compound; symmetry; system; functional; remark; electron affinity [eV]
(010)-oriented Ge3SSeTe surface; No. 8; 7.9 Å slab; HSE06@PBE; -; 3.83
AlAs; -; (110)-oriented film, ca. 14 Å thick; r²SCAN+D3(BJ); -; 4.49
PtPdSe4; P21/c; (010) surface, 11.8 Å film; DFT-PBE; -; 4.38
(0001)-oriented hexagonal BiNa3 surface; No. 194; 19.2 Å slab; DFT (LDA); -; 2.95
(100)-oriented TiLaLiO4 surface; No. 129; 3.8 Å slab; DFT-PBE; -; 2.41
In5P2As2Sb; I-4m2; (100) surface, 8.6 Å film; DFT-PBE; -; 3.68
In3NP2; P3m1; (11-20) surface, 3.9 Å film; DFT (LDA); -; 4.09
In2Ga4Se3S3; Cm; sheet, 1 layer; r²SCAN+D3(BJ); doubtful; 3.96